Simulation summary

Within DFT-r2SCAN, a Ga atom (bonded to 4 O at 1.82 to 1.88 Å) in non-crystalline InGaZnO4 formed by cooling at 3 kelvin per picosecond (quenched structure 5, no defects) (remark: such values missed their lab check; a learned potential made the glass) is found to have a ⁷¹Ga NMR quadrupolar coupling parameter C_Q of 12.1 MHz and a η (EFG) of 0.77.